crystal, symmetry, case, theory, remark, result
YSc3In2N6, No. 156, -, N12, -, calculated widest gap near the Fermi level 0.461 eV; calculated gap between filled and empty levels 0.461 eV
HfNi4Au, F-43m, "Li substituting for Ni, 1 in 16", DFT-HSE06, -, density of states within about 0.4 eV of the Fermi level 0.403 states/eV per atom
LaCuIn, No. 189, -, DFT-HSE06, -, density of states within about 0.2 eV of the Fermi level 0.488 states/eV per atom
Ca3PdIn3Sn2, No. 189, -, DFT-HSE06, -, density of states within about 0.2 eV of the Fermi level 0.228 states/eV per atom
MnCo2Ga3, P4/mmm, "(110) surface, 3.9 Å film", DFT-HSE06, doubtful, work function 4.2 eV
K3H2F, No. 71, "Se replacing F, 1 in every 5 substituted", TASK, -, calculated widest gap near the Fermi level 5.976 eV; calculated gap between filled and empty levels 0.656 eV
Ti2InN, R-3m, -, v2-sregTM, -, density of states within about 0.2 eV of the Fermi level 0.614 states/eV per atom; mean Fermi velocity 2.541 10⁵ m/s
V3Au2, I4/mmm, "neutral V-on-Au antisite, 25-atom cell", rVV10, -, density of states within about 0.4 eV of the Fermi level 0.958 states/eV per atom; spin polarisation near the Fermi level -0.86 %; net spin moment of the cell 2.023 μB; largest spin moment on one atom 1.410 μB
V2O5, No. 43, "neutral H interstitial, oxygen-rich, 28 atoms/cell", SCAN+rVV10, doubtful: it includes the strain energy of another functional's geometry, formation energy -0.3 eV
ordered Cd0.5Hg0.5S0.5Se0.5, No. 8, -, DFT-HSE06, -, lattice constant a 27.97 Å; lattice constant b 4.268 Å; lattice constant c 7.383 Å
YNi4Sn6, No. 121, -, DFT-PBEsol, -, volume 19 Å³ per atom
B6C, R-3m, -, DFT-PBEsol, "doubtful: the average over energy may be far from the value at the Fermi level itself, and can even change the other way", density of states within about 0.4 eV of the Fermi level 0.157 states/eV per atom
PtCu2Al2, No. 156, "neutral Al vacancy defect (8-fold site), cell size N_atoms = 30", DFT-PBEsol, -, density of states within about 0.4 eV of the Fermi level 0.352 states/eV per atom
SiSTe, No. 14, -, HSE06+D3, -, calculated band gap 2.8 eV
Ta3TiV6W2, R3m, -, DFT-r2SCAN, -, density 11.35 g/cm³; mean distance to the nearest neighbour 2.678 Å; lattice constant a 5.064 Å; lattice constant c 24.99 Å; mean distance from Ta to its 16 nearest neighbours 3.010 Å; mean distance from Ti to its 16 nearest neighbours 3.008 Å
ordered Cs0.5Rb0.5S, No. 44, "neutral Rb vacancy defect, cell size N_atoms = 32", r2SCAN+rVV10, "doubtful: the moment doesn't fit the electron count, so bands are partly filled on this k-mesh", net spin moment of the cell 0.822 μB; largest spin moment on one atom 0.068 μB